ordered CoGa<sub>0.5</sub>Al<sub>0.5</sub> [No. 123] by r²SCAN => mean spins with what they induce (Co) 0.49 μB
Y<sub>2</sub>CoGeO<sub>6</sub> [No. 14] by r2SCAN+U => mean spins with what they induce (Co) 3 μB